Simulation summary

RbC9 in P6/mmm | DFT-r2SCAN | G-modulus 67 GPa | modulus of elasticity in tension 161 GPa
tetragonal ZrIn2 in No. 141 | DFT-r2SCAN | G-modulus 50 GPa | modulus of elasticity in tension 128 GPa
Na3Mg2Zn2Al3S10 in I-42d | DFT-r2SCAN | G-modulus 18 GPa | modulus of elasticity in tension 48 GPa
cubic Pd3In7 in No. 229 | DFT-r2SCAN | G-modulus 43 GPa | modulus of elasticity in tension 111 GPa
tetragonal Ti3Si2 in No. 127 | DFT-r2SCAN | G-modulus 113 GPa | modulus of elasticity in tension 271 GPa
trigonal Ta6C5 in No. 151 | DFT-r2SCAN | G-modulus 185 GPa | modulus of elasticity in tension 456 GPa
Hf3InC2 in P63/mmc | DFT-r2SCAN | G-modulus 119 GPa | modulus of elasticity in tension 286 GPa
tetragonal ZrReSi in No. 91 | DFT-r2SCAN | G-modulus 92 GPa | modulus of elasticity in tension 241 GPa
cubic Hf2RuZn in No. 225 | DFT-r2SCAN | G-modulus 55 GPa | modulus of elasticity in tension 149 GPa
orthorhombic Ta5B6 in No. 65 | DFT-r2SCAN | G-modulus 225 GPa | modulus of elasticity in tension 541 GPa
Nb2CS MAX phase | DFT-r2SCAN | G-modulus 99 GPa | modulus of elasticity in tension 254 GPa
orthorhombic Ta3MoNi2B4 in No. 25 | DFT-r2SCAN | G-modulus 202 GPa | modulus of elasticity in tension 494 GPa